First-principles data

When a shorted capacitor of polar (Pca21) Hf0.5Zr0.5O2 (001) between Zr(0001) electrodes (8 cation planes thick, ordered alloy, hcp Zr strained to fit the film, abrupt single-domain model, polarization counted from cubic fluorite) is calculated with TASK on r²SCAN+rVV10 geometries (remark: not checked against measurements; the electrode is strained by up to 6.6%; an electrode reconstructed), the out-of-plane electric field E_z inside the film (negative if antiparallel to P) is 3.2 MV/cm. When Pb-substituted In₂O₃ (Ia-3, 3.12% of In atoms replaced, dopant density 9.5×10²⁰ cm⁻³) (periodic neutral impurity centers of point group 2, first coordination shell of 6 O, pristine r2SCAN lattice vectors, non-SOC calculation) is calculated with HSE06 on r²SCAN geometries (remark: not checked against measurements; another form is close in energy, and other methods may prefer it; a negative gap means that bands overlap; its carriers are neither clearly free nor bound), the calculated minimum filled-to-empty band gap E_gap of the doped material across the Brillouin-zone sampling points is -0.388 eV. We ran PBEsol ΔSCF on r²SCAN+rVV10 geometries on a surface Ta atom (bonded to 3 N, and to Mo and Cl of the adsorbate; level with the adsorbate-free surface's top heavy atom) beside reacted MoO2Cl2 (split into ClMo (on Ta), 2 × O (on Ta) and Cl (on Ta)) on bare θ-TaN(0001), ending in Ta (surface coverage 1.12 nm⁻²) (remark: its lab check passed, but had no case like this; the surface is metastable, as it has a lower form; other products may be lower) and found that its E_B(Ta 4f7/2) − E_B(substrate Ta 4f7/2) is -0.87 eV. When an O atom (bonded to 1 In, 2 Ga and 1 Zn; 2.70 Å from the defect) at an O vacancy (charge 0; the missing O was bonded to 1 In and 2 Ga; nearest metals Ga at 1.6 Å, Ga at 1.8 Å, In at 2.5 Å, Ga at 3.0 Å and Zn at 3.2 Å) in amorphous In-Ga-Zn-O (In:Ga:Zn = 1:3:2) is calculated with r2SCAN meta-GGA (remark: not checked against measurements; a learned potential made the glass; with the core hole its sign may differ), the initial-state O 1s core-level shift (CLS) from the mean O binding energy in the defect-free film is -0.01 eV and the initial-state oxygen 1s core-electron binding energy minus that of the same atom without the defect is 0.14 eV. We ran r²SCAN+rVV10 on the etch step (*NH)Si(CH3)3 + HF(g) → *NH2 + SiF(CH3)3(g) (HF breaking the last Si-N back bond) on α-cristobalite SiO₂(101) slab terminated by 4.9 single Si–OH groups per nm² of surface (periodic slab with a lateral area of 1.63 nm²) and found that its change in outward dipole moment per cell after the reaction step and removal of any gaseous product, relative to the surface before the step is -0.05 e Å. When C bound to a monovacancy in Ta [P4₂/mnm, tetragonal] (minimum-energy Ta site, vacancies in thermal equilibrium, CH₄ and H₂ each at 1 bar, with no compound allowed to form) is calculated with RPBE on rescaled r²SCAN geometries (remark: not checked against measurements), the log10 of the carbon solubility (atoms per host atom) at 100 °C is -34.8, the log10 of the carbon solubility (atoms per host atom) at 400 °C is -17.2 and the log10 of the carbon solubility (atoms per host atom) at 800 °C is -8.7. We ran rev-vdW-DF2 on H adatom added to Al/Co-terminated CoAl(110) precovered with H at 6.6 nm⁻² (simulation cell of 0.91 nm² in the surface plane) (remark: this method missed its lab check on clean surfaces) and found that its H₂(g)-referenced formation energy is -0.60 eV and its E_ads − E_ads(clean surface), positive if weaker is 0.14 eV. When Ca_{Zr}-Ti_{Zr} in m-ZrO₂ (most stable configuration of each charge state) is calculated with r2SCAN meta-GGA (remark: the pair may not be bound; the supercell may bias an open shell's anisotropy; not checked against measurements), the ∂E^f/∂ε_biax, (001) plane, tensile ε > 0, q = -3, E_F = VBM is -177 meV/% and the slope of defect formation energy vs. tensile strain, uniaxial stress along [100], charge -3, Fermi level at the valence band edge is -151 meV/%. We ran RPBE-D3//r²SCAN+rVV10 on acetic acid adsorbed on hydroxylated α-Al2O3(0001), with 5.1 terminal OH and 5.1 bridging OH per nm² (non-dissociative adsorption, θ = 0.73 nm⁻²) (remark: not checked against measurements; a bond of the surface opens) and found that its adsorption energy (negative if bound) is -1.16 eV. We ran r2SCAN meta-GGA on AlAs [F4̄3m, cubic] (relaxed [100] tensile loading at a fixed hydrostatic pressure of −2 GPa, stress and strain measured from equilibrium at that pressure) (remark: on a k-mesh that may miss the band edges) and found that its calculated energy gap E_g at tensile strain ε = 0% is 1.85 eV, its calculated energy gap E_g at tensile strain ε = 1% is 1.81 eV, its calculated energy gap E_g at tensile strain ε = 2.5% is 1.75 eV, its calculated energy gap E_g at tensile strain ε = 5% is 1.66 eV, its calculated energy gap E_g at tensile strain ε = 7.5% is 1.58 eV and its calculated energy gap E_g at tensile strain ε = 10% is 1.49 eV. When the recoil ejection of Br from the surface of initially clean Si(100)-p(2×2) (asymmetric dimers) with 3.4 Br/nm² added (momentum imparted along the outward normal to the topmost atom, Br, held to the surface by 1 Br-Si bond, 1.18 nm² surface cell at 0 K) is calculated with r²SCAN+rVV10 on r²SCAN geometries (remark: the same calculation in r2SCAN missed its lab check on differences between elements' cohesive energies), the ΔE for removal of neutral Br to infinity (all atoms frozen) is 3.75 eV. We ran binary-encounter-Bethe (BEB) theory on G0W0 levels//ωB97X-D3(BJ) on gaseous V(OH)(OEt)3 (name: triethoxo(hydroxo)vanadium) (remark: not checked against measurements) and found that its maximum total electron-impact ionization cross section is 28.9 Å² and its electron ionization (EI) cross-section peak energy is 82 eV. We ran rev-vdW-DF2 on the reaction Ir(hfac)(CO)2* → Ir(hfac)(CO)* + CO* on Ir(111) precovered with 5.0 O per nm² (1.61 nm² cell, hfac: hexafluoroacetylacetonate) and found that its iridium-carbon distance in the activated complex (bond being broken) is 2.93 Å, its imaginary frequency of the transition state (magnitude, rigid slab) is 47 cm-1, its net Bader charge of the adsorbate at the transition state is -0.13 e and its zero-point energy correction to the forward activation energy is -0.01 eV. When adsorbed CH₃C → adsorbed CH₂C + adsorbed H on θ-CuAl₂(101) with Al/Cu termination is calculated with harmonic transition-state theory on r²SCAN+rVV10//rev-vdW-DF2 (remark: the same calculation in rev-vdW-DF2 missed its lab check on barriers), the log10 k_fwd (s⁻¹) at 200 °C is 4.2, the log10 k_fwd (s⁻¹) at 300 °C is 5.7 and the log10 k_fwd (s⁻¹) at 400 °C is 6.7. When the reaction O-Hf(OtBu)3* + H2O → O-Hf(OH)(OtBu)2* + tBuOH (co-reactant's ligand exchange; following O-H* + Hf(OtBu)4 → O-Hf(OtBu)3* + tBuOH; the grafted Hf is bonded to two O of the surface) on hydroxylated monoclinic-phase HfO₂ (1̄11), OH site density 2.3 per nm² terminal plus 2.3 per nm² bridging (1.31 nm² slab cell) is calculated with r²SCAN+rVV10 (remark: the saddle may be that of another motion), the d(H–O) at the TS (bond formed) is 0.98 Å, the d(Hf–O) at the TS (bond formed) is 2.07 Å, the TS bond length of the O–H bond that is cleaved is 1.71 Å, the TS bond length of the shorter of the two Hf–O bonds that are cleaved is 2.39 Å, the transition-state interatomic distance of the Hf–O bond broken in the reaction, larger of two values is 3.32 Å and the lower bound on the imaginary frequency of the transition state is 35 cm-1. When an O vacancy holding one H in amorphous In-Ti oxide (In:Ti = 5:1) (mean over sites, Fermi level at the conduction band minimum, against ½O2 and ½H2) is calculated with r2SCAN meta-GGA (remark: a learned potential made the glass; not checked against measurements; single trapped electrons weren't searched, and may be lower in hybrids), the formation energy of the defect in the +1 charge state is 3.11 eV. We ran DD-PBE0 on HSE06 geometries on La_{Zr}-Sr_{Hf} in HfZrO₄ [Pc, monoclinic] (polar orthorhombic phase, Hf and Zr in alternate (001) planes, charge 0, spin 1/2, about C1 symmetry, nucleus: Zr with 8 O at 2.03 to 2.59 Å, 2.2 Å from the atom with the most spin) (remark: the defect's images may have set the spin's place; the isotropic part lacks core polarization) and found that its axial hyperfine parameter b of ⁹¹Zr (defined by A∥ = a + 2b) is 0.68 MHz. We ran RPBE on rescaled r²SCAN geometries on a substrate-free layer, 0.66 nm thick, parallel to the (001) plane of Al₃Hf [I4/mmm, tetragonal] (D022-ordered, 3-monolayer slab, Al termination at both surfaces, T = 300 K, current parallel to [110]) (remark: not checked against measurements) and found that its width-normalised Sharvin conductance G_Sh/W is 4.83 G₀/nm, its G_ballistic/A is 0.556 ×10¹⁵ S/m², its conductance per unit cross section relative to bulk in the ballistic limit is 1.22 and its σ/σ_bulk in the constant relaxation time approximation with τ = τ_bulk is 0.885. When Mg_{Zn}-W_{In} in InGaZnO₄ [P2/m, monoclinic] (Ga and Zn ordered in rows, charge +2, spin 1/2, on the In site with 6 O at a mean 2.19 Å, about C1 symmetry, nucleus: W with 6 O at 1.92 to 2.04 Å, part of the defect and with the most spin) is calculated with PBEsol on HSE06 geometries (remark: sensitive to the k-mesh), the integrated spin magnetization in the atom's Voronoi volume is 0.650 electrons. When monolayer GaSe-type AlS on a polar monolayer of α-In2Se3-type Ga2S3 (1×1 on 1×1 cells, the polar layer strained to fit, the polar layer's dipole towards GaSe-type AlS, which lies on its fourfold side) is calculated with rev-vdW-DF2 (remark: not checked against measurements; this method probably binds layers somewhat too strongly), the interlayer binding energy is 16.57 meV/Å². We ran LAK ΔSCF on r²SCAN geometries on a Ga atom (with a share of the trapped electrons; neighbours O at 1.85, 1.91 and 1.98 Å; nearest metal Ga at 2.44 Å; 4.99 Å from the defect) at interstitial H (charge -1; as a hydroxyl; nearest metals Ga at 2.6 Å, Ga at 2.6 Å, Ga at 2.7 Å, Ga at 2.8 Å and Ga at 3.0 Å) in amorphous In-Ga oxide (In:Ga = 1:5) (remark: not checked against measurements; a learned potential made the glass; metals trap two of the electrons, and in HSE06 such forms are almost never as stable as charge +1; includes a lasting rearrangement of the glass; without the cell's charged background, about 0.2 eV higher per unit of positive charge) and found that its core-electron binding energy shift ΔCEBE of Ga 2p from the Ga mean in the defect-free film is -0.06 eV. We ran LAK on r²SCAN geometries on an O atom (bonded to 4 Zn; 2.98 Å from the defect) at an O vacancy with one H 2.4 Å away (charge -1; as H on metal; the missing O was bonded to 1 Ga and 3 Zn; the metals nearest to the vacant site are Zn at 1.6 Å, Ga at 1.8 Å, Zn at 2.0 Å, Zn at 2.5 Å and Zn at 3.5 Å) in amorphous oxide of Ga and Zn in the atomic ratio 1:2 (remark: such values missed their lab check; a learned potential made the glass; metals trap two of the electrons, and in HSE06 such forms are almost never as stable as charge +1) and found that its electric quadrupole coupling constant C_Q of the O-17 nucleus is -1.37 MHz. When a shorted FeCAP made of (001)-oriented Pca21 Hf₀.₅Zr₀.₅O₂ and (111)-oriented, tantalum-terminated TaN electrodes (8 cation planes thick, ordered alloy, rock-salt TaN strained to fit the film, abrupt single-domain model, polarization counted from cubic fluorite, with 1/2 F added for each outermost cation at its top interface, polarized toward the top interface, at the interface that the polarization points away from) is calculated with r²SCAN+rVV10 (remark: not checked against measurements; an electrode reconstructed), the film–electrode spacing, measured from the outermost cations to the first electrode plane is 2.80 Å, the rumpling of the electrode's first atomic plane is 0.12 Å, the Bader charge summed over the near half of the electrode, per interface area is 4.95 e/nm², the mean Bader charge q_Bader of the film's outermost O is -1.35 e and the greatest out-of-plane protrusion of the film's O atoms past its interfacial cation layer is 1.58 Å. We ran HSE06 hybrid DFT on a Ruᵢ center in α-SnO (remark: an unsure finite-size correction; a lower state may be missing; a charge may not be stable; this method missed its lab check on levels) and found that its zero-phonon line energy E_ZPL for capture of a hole by the defect with charge +1 is 0.18 eV, its structural relaxation energy after a defect of charge +1 captures a hole is 0.52 eV and its classical barrier for nonradiative hole capture in charge state +1 is 0.05 eV. When gaseous MnEt(CO)5 (name: pentacarbonyl(ethyl)manganese) is calculated with G0W0@ωB97X-D3(BJ)//ωB97X-D3(BJ) (remark: not checked against measurements), the binding energy of the occupied level numbered 19 from the HOMO, degenerate sets counted once is 35.0 eV. When ZnSe (F-43m) with As on 3.12% of the Se sites (6.9×10²⁰ cm⁻³) (periodic array of neutral dopants, at the undoped r2SCAN lattice, no spin-orbit coupling) is calculated with LAK on r²SCAN geometries (remark: not checked against measurements), the free-hole density normalized to the dopant density (p/N_dop) is 1. We ran r²SCAN+rVV10//rev-vdW-DF2 on the reaction SiF2I* → SiFI* + F* on Si-terminated Mo5Si3(110) (remark: the same calculation in rev-vdW-DF2 missed its lab check) and found that its activation energy from the adsorbed reactant is 0.61 eV. We ran HSE06 on r²SCAN geometries on a Zn atom (neighbours O at 1.87, 1.90 and 2.05 Å; nearest metal In at 2.78 Å; 2.41 Å from the defect) at an O vacancy holding one H (charge 0; as H on metal; the missing O was bonded to 1 In, 1 Ga and 2 Zn; nearest metals In at 1.6 Å, Zn at 2.3 Å, Zn at 2.4 Å, Ga at 2.4 Å and Ga at 3.5 Å) in amorphous In-Ga-Zn oxide (In:Ga:Zn = 1:1:2) (remark: not checked against measurements; a learned potential made the glass; the isotropic part lacks core polarization; this form is never the stable one in HSE06) and found that its a_iso(⁶⁷Zn) is 91.0 MHz, its smallest-magnitude principal value of the ⁶⁷Zn hyperfine tensor is 80.0 MHz, its ⁶⁷Zn hyperfine principal value (intermediate in magnitude) is 86.0 MHz and its principal ⁶⁷Zn HFCC (largest in magnitude) is 106 MHz. When the nonpolar orthorhombic Pbcn polymorph of HfO₂ at cation fractions of 3.12% Sr and 3.12% W (stress-free, Hf₃₀SrWO₆₄ SQS supercell, one configuration) is calculated with HSE06 on r²SCAN+rVV10 geometries (remark: not checked against measurements), the calculated band-gap energy (counting any defect levels) is 4.5 eV. We ran B3LYP-D4/C-PCM with no outer waters on aqueous [Sn(C2H8NO)2(OH)2]²⁺ (distorted seesaw, singlet, ligand bound by 2 alcohol OH, protonated at amine N ×2 and coordinated alcohol O ×2; ligand, in any protonation state: ethanolamine) and found that its O-H bond distance (most positive H) is 0.971 Å, its zero-point vibrational energy is 662.0 kJ mol⁻¹ and its CN_Sn is 4. We ran detailed balance with unit sticking on r²SCAN+rVV10//rev-vdW-DF2 on Al(dmap)(CH3)2 adsorbed on Al/Cu-terminated η2-CuAl(001) (axes b < c < a) (dmap: 1-dimethylamino-2-propoxide) (remark: the same calculation in rev-vdW-DF2 missed its lab check on binding energies) and found that its desorption rate constant at 200 °C, log10(k/s⁻¹) is -2.8, its desorption rate constant at 300 °C, log10(k/s⁻¹) is 1.1 and its desorption rate constant at 400 °C, log10(k/s⁻¹) is 3.8. We ran rev-vdW-DF2 on the reaction IrCl(CO)3* → IrCl(CO)2* + CO* on Si-terminated IrSi(011) (axes b < a < c) precovered with 3.8 N(CH3)2 per nm² (simulation cell of 1.57 nm² in the surface plane) (remark: this method missed its lab check on clean surfaces' barriers; it may split as it lands; the saddle has no imaginary mode on a rigid slab) and found that its activation energy from the adsorbed reactant is 0.00 eV.